| Compound | Symmetry | Method | Remark | Highest-frequency Γ mode without LO–TO splitting [cm-1] |
|---|---|---|---|---|
| GaAlPSb | R3m | PET-OMat-S (machine-learned potential) | without LO-TO splitting | 364 |